First-principles data

We ran r2SCAN on the (123) surface of Ag2BeSnS4 (I-4) (remark: may be polar) and found that its surface formation energy is 0.54 J/m^2. We ran r2SCAN on Ba$_2$CoSi (R3m) and found that its barrier height for layer gliding is 0.73 meV/Å^2 and its interlayer slip barrier (harder-to-shear interface if there are two) is 0.73 meV/Å^2. We ran r2SCAN+D4 on the Bi$_2$Te$_3$ (0001) surface (P6$_3$mc) and found that its surface formation energy is 0.12 J/m^2. When $\mathrm{V_{In}}$[0] in HgCdIn$_4$Se$_8$ (F$\bar{4}$3m) is calculated with r2SCAN+rVV10, the vacancy-induced Δμ$_{tot}$ is 1 μ_B.